bare RuAl(110), surface Ru atom (bonded to 6 Al and 4 Ru, and to 3 C and Ru of the adsorbate; 0.4 Å above the adsorbate-free surface's top heavy atom) beside reacted (benzene)(1,3-cyclohexadiene)ruthenium (split into C12H13Ru (on Al and Ru) and H (on Ru)), coverage 1.00 per nm²
functional: PBEsol ΔSCF on r2SCAN+rVV10 geometries
remark: its lab check passed, but had no case like this; its calibration, in a metal, may not carry over; other products may be lower
EB(Ru 3d5/2) (EF = 0, calibrated to one experimental line): 279.34 eV

(2×2)-O/Ru(0001) (0.25 ML, hcp hollow), surface Ru atom (bonded to O and 9 Ru, and to Cl of the adsorbate; 1.1 Å below the adsorbate-free surface's top heavy atom; one of 3 alike) beside reacted ClF3 (split into Cl (on Ru) and 3 × F (on Ru)), coverage 0.99 per nm²
functional: PBEsol ΔSCF on r2SCAN+rVV10 geometries
remark: its lab check passed, but had no case like this; other products may be lower
EB(Ru 3d5/2) (EF = 0, calibrated to one experimental line): 280.21 eV
Ru 3d5/2 binding energy shift relative to the substrate peak: 0.22 eV